Calculated properties

When Ga$_2$CdGeN$_4$ (I-4) (biaxially strained by +1.5% in the (001) plane) is calculated with WC, the m$_e$* is 0.12 m_e.
When Fe (I4/mmm) is calculated with RPBE, the calculated band gap is 0.00 eV. Experimentally, Fe (phase not stated) has a band gap of 0 eV (a metal, no gap).
We ran LDA on SrZrO3 (Pnma) (-3% uniaxial strain along [010]) (remark: doubtful) and found that its reciprocal of the direction-averaged inverse hole effective mass is 3.506 m_e.
When ZrPbO$_3$ (Amm2) is calculated with LDA (remark: doubtful: it includes the strain energy of another functional's geometry), the formation energy per atom is -2.77 eV atom⁻¹.